Computed values

NiWO4 (nickel tungsten oxide) in #14, (010)-oriented surface, thickness t = 4.7 Å / vdW-DF-cx (remark: doubtful: it includes the strain energy of another functional's geometry) / surface energy 0.91 J/m2
intermetallic NbW3(110) in #225, thickness t = 9.0 Å / MS-PBEl (remark: doubtful: it includes the strain energy of another functional's geometry) / surface energy 3.24 J/m2
Li2SrSnSe4 in I-42m, (100) surface, 10.5 Å film / PBEsol+D3(BJ) (remark: doubtful: it includes the strain energy of another functional's geometry) / surface energy 0.69 J/m2
Cu2HgGeSTe3(010) in #8, thickness t = 4.2 Å / PBEsol / surface energy 0.39 J/m2
Y5PtSe4 (yttrium platinum selenide) in #139, (100)-oriented surface, thickness t = 4.0 Å / r2SCAN / surface energy 1.07 J/m2
MoAlN2 (molybdenum aluminum nitride) in #156, (11-20)-oriented surface, thickness t = 4.5 Å / HSE06 (remark: doubtful: it includes the strain energy of another functional's geometry) / surface energy 1.27 J/m2
MgZn2O3 in P-3m1, (11-20) surface, 7.5 Å film / OFR2 (remark: doubtful: it includes the strain energy of another functional's geometry) / surface energy 1.89 J/m2
YRh2As2 (yttrium rhodium arsenide) in #129, (100)-oriented surface, thickness t = 6.2 Å / HSE06 (remark: doubtful: it includes the strain energy of another functional's geometry) / surface energy 1.13 J/m2
Cs2PbZn2S4 in C2/m, (010) surface, 4.0 Å film / PBEsol / surface energy 0.30 J/m2
CaVGe3 (calcium vanadium germanide) in #194, (10-10)-oriented surface, thickness t = 5.3 Å / PBEsol / surface energy 1.05 J/m2
intermetallic V11Ir(001) in #71, thickness t = 18.7 Å / r2SCAN / surface energy 2.94 J/m2
SrCu2Se2 (strontium copper selenide) in #164, (11-20)-oriented surface, thickness t = 6.2 Å / r2SCAN / surface energy 0.44 J/m2
RuOsTe4 (ruthenium osmium telluride) in #10, (110)-oriented surface, thickness t = 12.8 Å / r2SCAN / surface energy 0.83 J/m2
La3GeS2(001) in #71, thickness t = 12.5 Å / LDA (remark: doubtful: it includes the strain energy of another functional's geometry) / surface energy 0.98 J/m2
SnGe3Se3Te in Cm, (010) surface, 10.1 Å film / PET-OMat-S (machine-learned potential) / surface energy 0.30 J/m2
intermetallic V3Mo4(100) in #139, thickness t = 7.6 Å / r2SCAN+SOC (remark: doubtful: it includes the strain energy of another functional's geometry) / surface energy 3.35 J/m2